Computed values

H at an interstitial site in amorphous In-Ga-Zn oxide (In:Ga:Zn = 1:4:1 at. ratio), realization no. 1 of the 174-atom cell, electron chemical potential at the CBM, atomic reference ½H2
functional: r²SCAN
remark: a learned potential made the glass; the activation energy is too high, to judge by measurements
lowest formation energy plus long-range migration barrier (charge +1): 0.48 eV

O-vacancy defect in a-InGaZnO4 cooled at 270 K ps⁻¹, mean over samples, Fermi level at the conduction band minimum, against ½O2
functional: HISS
remark: a learned potential made the glass; not checked against measurements
lowest formation energy plus long-range migration barrier (charge +2): 4.57 eV

H interstitial in amorphous Ga-Zn-O (Ga:Zn = 2:1), realization no. 3 of the 168-atom cell, electron chemical potential at the CBM, atomic reference ½H2
functional: HSE06 (relaxed in HSE06)
remark: a learned potential made the glass; the activation energy is too high, to judge by measurements
lowest formation energy plus long-range migration barrier (charge +1): 0.95 eV

oxygen vacancy (V_O) in a-In2O3, realization no. 7 of the 180-atom cell, electron chemical potential at the CBM, atomic reference ½O2
functional: r²SCAN
remark: a learned potential made the glass; not checked against measurements; corrected for the glass's own relaxation
lowest formation energy plus long-range migration barrier (charge +2): 2.51 eV

interstitial H in amorphous In-Ga oxide (In:Ga = 1:1), 180-atom sample no. 7, Fermi level at the conduction band minimum, against ½H2
functional: HSE06
remark: a learned potential made the glass; the activation energy is too high, to judge by measurements
lowest formation energy plus long-range migration barrier (charge +1): 0.36 eV

oxygen vacancy in amorphous In–Zn–O (In:Zn = 5:1), realization no. 7 of the 174-atom cell, electron chemical potential at the CBM, atomic reference ½O2
functional: HSE06
remark: a learned potential made the glass; not checked against measurements; the highest saddle's energy is only estimated; corrected for the glass's own relaxation
lowest formation energy plus long-range migration barrier (charge +2): 1.71 eV

oxygen vacancy in amorphous In–Zn–O (In:Zn = 1:3), realization no. 1 of the 153-atom cell, electron chemical potential at the CBM, atomic reference ½O2
functional: r²SCAN
remark: a learned potential made the glass; not checked against measurements
lowest formation energy plus long-range migration barrier (charge +2): 2.84 eV

missing oxygen atom in amorphous In-Ga-Zn oxide with In, Ga and Zn in the atomic ratio 3:1:1, realization no. 8 of the 168-atom cell, electron chemical potential at the CBM, atomic reference ½O2
functional: HSE06
remark: a learned potential made the glass; not checked against measurements
lowest formation energy plus long-range migration barrier (charge +2): 2.70 eV

oxygen vacancy (V_O) in a-Ga2O3, realization no. 1 of the 180-atom cell, electron chemical potential at the CBM, atomic reference ½O2
functional: HISS
remark: a learned potential made the glass; not checked against measurements; the highest saddle's energy is only estimated
lowest formation energy plus long-range migration barrier (charge +2): 6.78 eV

missing oxygen atom in amorphous In-Ga-Zn oxide with In, Ga and Zn in the atomic ratio 2:1:2, realization no. 5 of the 161-atom cell, electron chemical potential at the CBM, atomic reference ½O2
functional: HISS
remark: a learned potential made the glass; not checked against measurements; corrected for the glass's own relaxation
lowest formation energy plus long-range migration barrier (charge +2): 4.38 eV

missing oxygen atom in amorphous In-Ga-Zn oxide with In, Ga and Zn in the atomic ratio 3:2:1, realization no. 4 of the 174-atom cell, electron chemical potential at the CBM, atomic reference ½O2
functional: HSE06 (relaxed in HSE06)
remark: a learned potential made the glass; not checked against measurements; corrected for the glass's own relaxation; a lower path may be missing
lowest formation energy plus long-range migration barrier (charge +2): 3.36 eV

an O vacancy in amorphous In-Ga-Zn oxide (In:Ga:Zn = 10:1:1), 177-atom sample no. 7, Fermi level at the conduction band minimum, against ½O2
functional: DD-PBE0
remark: a learned potential made the glass; not checked against measurements; the highest saddle's energy is only estimated; corrected for the glass's own relaxation
lowest formation energy plus long-range migration barrier (charge +2): 2.94 eV